1. Zr3Pt2NiGa3 (space group P-62m): GGA-PBEsol cell volume per atom 16.6 Å³/atom
2. Si2CGe (space group Pmn21), [010] axis strained uniaxially by +1.2%: PET-OMat-S (machine-learned potential) cell volume per atom 15.1 Å³/atom
3. MgY2GeO6 (space group R-3): PBEsol+U cell volume per atom 11.0 Å³/atom
4. InAl3P2Sb2 (space group P3m1): r²SCAN cell volume per atom 26.1 Å³/atom